A substitutional Zr impurity at the Al site (Zr_Al) in 2H-AlN (charge -1, spin 1, about C3v symmetry, nucleus: Al with 4 N at 1.83 to 1.90 Å, 3.2 Å from the atom with the most spin, mean of 6 alike) was studied in r2SCAN on HSE06 geometries, where its ²⁷Al quadrupolar coupling constant equals -3.79 MHz and its spin density integrated over the atom's Voronoi cell equals 0.015 electrons.

A substitutional Os impurity at the Al site (Os_Al) in corundum (Al2O3) (charge +2, spin 3/2, about C3 symmetry, nucleus: Al with 6 O at 1.84 to 1.96 Å, 3.33 Å from the atom with the most spin, mean of 3 alike) was studied in DD-PBE0 on HSE06 geometries, where its ²⁷Al quadrupolar coupling constant equals -2.13 MHz and its spin density integrated over the atom's Voronoi cell equals 0.005 electrons.